silicon (100)-(2×1) with a single hydrogen on each dimer atom, etch step (*Si)SiBr3 + Br(g) → *Si• + SiBr4(g) (Br• breaking the last Si-Si back bond; once the site has reacted with 2 HBr), surface unit cell of 1.18 nm² by transition-state theory on rev-vdW-DF2//r2SCAN+rVV10 (remark: r2SCAN+rVV10 missed its lab check on barriers; a barrierless path may exist; semilocal DFT tends to lower or remove radicals' barriers; the path was followed in a higher electronic state; without the halogen atom's spin-orbit coupling) -> log10 of the rate of passing over the activation barrier in s⁻¹ per available site, gas reactant at 1 Torr, 250 °C 3.9, log10 of the rate of passing over the activation barrier in s⁻¹ per available site, gas reactant at 1 Torr, 600 °C 4.0
OH-terminated α-cristobalite SiO2(101) with 4.9 OH nm⁻² as single silanols, reaction O-SiH2(NMe2)* + H2O → O-SiH2(OH)* + HNMe2 (co-reactant's ligand exchange; following O-H* + SiH2(NMe2)2 → O-SiH2(NMe2)* + HNMe2; the grafted Si is bonded to one O of the surface), 1.63 nm² surface cell by transition-state theory on RPBE//r2SCAN+rVV10 (remark: r2SCAN+rVV10 missed its lab check on barriers) -> log10 of the pseudo-first-order rate constant (s⁻¹) for reaction of a free site with the gas at 1 Torr and 100 °C -6.2, log10 of the pseudo-first-order rate constant (s⁻¹) for reaction of a free site with the gas at 1 Torr and 200 °C -4.7, log10 of the pseudo-first-order rate constant (s⁻¹) for reaction of a free site with the gas at 1 Torr and 300 °C -3.8, log10 of the pseudo-first-order rate constant (s⁻¹) for reaction of a free site with the gas at 1 Torr and 400 °C -3.1, log10 k for the surface reaction of the adsorbed reactant (k in s⁻¹, 100 °C) 0.6, log10 k for the surface reaction of the adsorbed reactant (k in s⁻¹, 200 °C) 2.8
bare Ge(111), with adatoms and rest atoms (2×2), etch step CF3I(g) → CF3 (on 1 Ge) + I (on 1 Ge) (CF3I breaking its C-I bond), 1.66 nm² supercell by transition-state theory on HSE06-D3(BJ)//r2SCAN+rVV10 (remark: not checked against measurements) -> log₁₀[r(1 Torr, 25 °C)/s⁻¹] for reaction from the gas phase (r per free site) -1.5, log₁₀[r(1 Torr, 250 °C)/s⁻¹] for reaction from the gas phase (r per free site) -0.3, log₁₀[r(1 Torr, 600 °C)/s⁻¹] for reaction from the gas phase (r per free site) 0.6, log₁₀ of the surface reaction rate constant k (s⁻¹) from the adsorbed state at 25 °C 2.1, log₁₀ of the surface reaction rate constant k (s⁻¹) from the adsorbed state at 250 °C 6.6, log₁₀ of the surface reaction rate constant k (s⁻¹) from the adsorbed state at 600 °C 8.9